Computed values

La₆CrGe₂S₁₄ (space group P1), (0 0 1) slab, top layer S, then S and La, from the bulk band edges by HSE -> VBM depth below vacuum 5.44 eV
NbRhIr₂ (space group P4/mmm), (1 0 0) slab, top layer a half layer of RhIr, then NbIr by r²SCAN -> electron work function 4.37 eV
MgZn₃Se₄ (space group I4̄2m), neutral Mg vacancy (VMg), Mg-rich by r²SCAN -> E_f (unrelaxed) 5.40 eV, total moment difference (final − initial) 0.0 μB
CaAgSb (space group Pnma), (1 0 1) slab, top layer Sb, then Ca, from the bulk band edges by HSE -> electron affinity χ 2.72 eV